Simulation summary

According to r²SCAN+rVV10, monoclinic bismuth scandium oxide has a theoretical least direct gap of 3.27 eV. According to HSE06, Ba₂GeSi₇O₁₈ [#1] has a theoretical least direct gap of 6.38 eV. According to HSE06, zinc tantalate [#60] has a theoretical least direct gap of 5.57 eV and a theoretical band gap with spin-orbit coupling of 5.45 eV. In experiments on it, the band gap is 4.36 eV. According to HSE06, Pr₃RhTe₄ [#122] (remark: 4f levels left out) has a theoretical least direct gap of 0.75 eV and a theoretical band gap with spin-orbit coupling of 0.71 eV.